Calculated properties

Calculations on a bismuth atom occupying a lanthanum lattice site (Bi_La) in hexagonal La₂O₃ (P3̄m1) (charge +1, spin 1/2, about C3v symmetry, nucleus: La with 7 O at 2.35 to 2.71 Å, 2.48 Å from the atom with the most spin, mean of 6 alike) with r²SCAN on HSE06 geometries (remark: this charge is never the stable one; the isotropic part lacks core polarization) yield an isotropic part of the ¹³⁹La hyperfine tensor of -1.18 MHz and an anisotropic HF constant b of ¹³⁹La (defined by A∥ = a + 2b) of 1.32 MHz.